optB88-vdW gives Zn substituting for Si in Ir3Si in I4/mcm (1 in 8) an electronic DOS in a window of about ±0.4 eV centered on the Fermi energy of 0.675 states/eV per atom.

r2SCAN+SOC gives the tetragonal ordered Ba₀.₇₅Ca₀.₂₅(110) surface in P4/mmm, no. 123 (10.1 Å slab) a surface energy per unit area of 0.4 J/m².